orthorhombic Ga₅AlAs₆ [#21], biaxial ε∥ = +1%, (001) plane by GFN1-xTB (tight binding) → strain-induced change in total energy 1.131 meV atom⁻¹, ⟨σ∥⟩ (tension positive) 0.767 GPa
Hf2CN [Pmmn], -0.8% biaxial strain in the (100) plane by PET-MAD-S 1.6 (machine-learned potential) → strain-induced change in total energy 2.327 meV atom⁻¹, ⟨σ∥⟩ (tension positive) -3.925 GPa